First-principles data

1. NaSbSe<sub>2</sub> (C2/c, no. 15), (001) face: DFT-r2SCAN surface energy 0.20 J/m2
2. SnTiSrBaO<sub>6</sub> (F-43m, no. 216), (110) face: DFT-r2SCAN surface energy 1.33 J/m2
3. SnZnRu<sub>4</sub>Ta<sub>2</sub> (Fd-3m, no. 227), (111) face: DFT-r2SCAN surface energy 2.78 J/m2
4. Rb<sub>2</sub>WO<sub>6</sub>Te (P-43m, no. 215), (100) face: DFT-r2SCAN surface energy 0.40 J/m2